DFT results

Compound; Symmetry; System; Theory; Remark; Result
rhombohedral Hf3Ti3VN7; R3m; -; r²SCAN; -; "unit-cell edge length a 3.084 Å; lattice constant c 52.51 Å"
tetragonal La2RuAgC; P4/mmm; -; r²SCAN; -; "unit-cell edge length a 5.365 Å; lattice constant c 3.895 Å"
cubic Ta3Pt; Pm-3n; Pd-on-Pt substitution, 1-in-8 replacement; r²SCAN; -; "unit-cell edge length a 5.164 Å; average distance from the impurity site to the 12 nearest atoms 2.889 Å; ΔV/V (per-atom volumes) 0.007 %"
tetragonal MgZn2Te3; I-4m2; -; HSE06; -; "unit-cell edge length a 4.410 Å; lattice constant c 18.86 Å; mass per unit volume 4.871 g cm⁻³; nearest-neighbor distance averaged over all atoms 2.691 Å; minimum interatomic distance 2.673 Å"
cubic Mo3Co; Pm-3n; Ni-on-Co substitution, 1-in-8 replacement; GGA-PBEsol; -; "unit-cell edge length a 4.831 Å; average distance from the impurity site to the 12 nearest atoms 2.705 Å; ΔV/V (per-atom volumes) 0.010 %"
fluorite-type PtSn2; -; Mn-on-Sn substitution, 1-in-16 replacement; r²SCAN; -; "unit-cell edge length a 6.442 Å; average distance from the impurity site to the 4 nearest atoms 2.785 Å; ΔV/V (per-atom volumes) -1.923 %"
Ba2CaB2S6; C2/m; -; HSE06; -; "unit-cell edge length a 11.52 Å; b-axis lattice constant 6.550 Å; lattice constant c 8.068 Å; mass per unit volume 3.295 g cm⁻³; nearest-neighbor distance averaged over all atoms 2.163 Å; β (conventional cell) 118.9 °"
In5Ga2P6As; Cm; -; r²SCAN; -; "unit-cell edge length a 13.57 Å; b-axis lattice constant 4.102 Å; lattice constant c 12.36 Å; β (conventional cell) 95.86 °"
wurtzite-stannite Cu2ZnGeS4; -; Si-on-S substitution (site 1 of 3), 1-in-16 replacement; r²SCAN; -; "unit-cell edge length a 7.270 Å; b-axis lattice constant 6.576 Å; lattice constant c 6.238 Å; average distance from the impurity site to the 4 nearest atoms 2.325 Å; ΔV/V (per-atom volumes) 0.589 %"
SbBO3; -; P-on-Sb substitution in a sheet, 1-in-6 replacement; HSE06; -; "unit-cell edge length a 4.930 Å; b-axis lattice constant 4.777 Å; geometric thickness (center to center of the outermost atoms) 3.828 Å; average distance from the impurity site to the 3 nearest atoms 1.642 Å; ΔA_atom/A_atom 2.607 %"
monoclinic Au8Cu4Bi; C2/m; Ni-on-Au substitution (14-fold site), 1-in-16 replacement; r²SCAN; -; "unit-cell edge length a 10.47 Å; b-axis lattice constant 9.070 Å; lattice constant c 5.264 Å; average distance from the impurity site to the 14 nearest atoms 2.923 Å; ΔV/V (per-atom volumes) -1.056 %"
Zr6S3Se8Cl; -; sheet, close pair; GGA-PBEsol; -; "unit-cell edge length a 12.74 Å; b-axis lattice constant 22.12 Å; geometric thickness (center to center of the outermost atoms) 3.357 Å; shortest Cl–Cl distance 3.578 Å"
tetragonal Be2CuGaSe4; I-42m; Ag-on-Cu substitution, 1-in-4 replacement; r²SCAN; -; "unit-cell edge length a 5.406 Å; lattice constant c 10.83 Å; average distance from the impurity site to the 4 nearest atoms 2.545 Å; ΔV/V (per-atom volumes) 1.699 %"
8H-ZnS; P63mc; C substituting for Zn (site 2 of 4), 1 in 24; r²SCAN; -; "unit-cell edge length a 3.815 Å; lattice constant c 24.68 Å; ΔV/V (per-atom volumes) -1.270 %"
Ti6Rh7Al16; Fm-3m; -; r²SCAN; -; unit-cell edge length a 12.04 Å
trigonal GeSb4Se4; P-3m1; Al-on-Ge substitution, with 14.3% aluminum; r²SCAN+rVV10; doubtful: the k-mesh, or the interpolation on it, may be too coarse; "unit-cell edge length a 4.084 Å; lattice constant c 16.67 Å; average distance from the impurity site to the 6 nearest atoms 2.668 Å; ΔV/V (per-atom volumes) -1.363 %"
triclinic Mn3AlTe6; P1; -; GGA-PBEsol; -; "unit-cell edge length a 3.940 Å; b-axis lattice constant 6.846 Å; lattice constant c 9.630 Å"
orthorhombic Ga2Al2As3Sb; Cmm2; S-on-As substitution (site 1 of 2), 1-in-12 replacement; r²SCAN; -; "unit-cell edge length a 8.145 Å; b-axis lattice constant 8.302 Å; lattice constant c 5.769 Å; average distance from the impurity site to the 4 nearest atoms 2.497 Å; ΔV/V (per-atom volumes) 0.148 %"
monoclinic In2Ga3AlAs6; P2; Sn-on-Ga substitution (site 1 of 2), 1-in-6 replacement; r²SCAN; -; "unit-cell edge length a 5.889 Å; b-axis lattice constant 5.877 Å; lattice constant c 9.291 Å; average distance from the impurity site to the 4 nearest atoms 2.652 Å; ΔV/V (per-atom volumes) 3.370 %"
rhombohedral NiO; R-3m; Pb-on-Ni substitution, 1-in-14 replacement; GGA-PBEsol; -; "unit-cell edge length a 2.980 Å; lattice constant c 7.229 Å; average distance from the impurity site to the 6 nearest atoms 2.389 Å; ΔV/V (per-atom volumes) 6.013 %"
rhombohedral Ga2Al3; R-3m; Zn-on-Al substitution (next to 6 Al and 6 Ga), 1-in-21 replacement; r²SCAN; -; "unit-cell edge length a 2.892 Å; lattice constant c 33.89 Å; average distance from the impurity site to the 12 nearest atoms 2.846 Å; ΔV/V (per-atom volumes) -0.131 %"
monoclinic Ni2AlP; P21/c; -; r²SCAN; -; "unit-cell edge length a 6.920 Å; b-axis lattice constant 5.439 Å; lattice constant c 5.185 Å; mass per unit volume 5.968 g cm⁻³; nearest-neighbor distance averaged over all atoms 2.258 Å; β (conventional cell) 90.89 °"
AlB2-type TaB2; P6/mmm; Sb substituting for Ta, 12.5% Sb; r²SCAN; -; "unit-cell edge length a 3.096 Å; lattice constant c 3.426 Å; average distance from the impurity site to the 12 nearest atoms 2.525 Å; ΔV/V (per-atom volumes) 4.058 %"
monoclinic In4P2AsSb; Cm; -; r²SCAN; -; "unit-cell edge length a 28.35 Å; b-axis lattice constant 4.325 Å; lattice constant c 7.490 Å"